Simulation summary

La2RhPd3Sn2 [P3m1] by r²SCAN → plasma energy ħω_p 4.60 eV, Fermi velocity vF (rms) 5.36 ×10⁵ m/s, interconnect figure of merit ρλ 13.6 ×10⁻¹⁶ Ω m², minimum unscreened plasma frequency 2.80 eV, max. plasma freq. 5.27 eV, ρ × λ (best axis) 10.8 ×10⁻¹⁶ Ω m²
Nb2Au2Al [Cmmm] by r²SCAN → Fermi-level density of states g(EF) in the presence of SOC 0.68 per eV per atom
Nb3V8Sn [P3m1] by r²SCAN → absorption cross section per unit volume of a small sphere in water from 400 to 700 nm 10 μm²/μm³, absorption cross section per unit volume of a small sphere in water from 700 to 1350 nm 3.6 μm²/μm³
MgHf4Te8 [R-3m] by r²SCAN+rVV10 → enthalpy of formation -0.93 eV atom⁻¹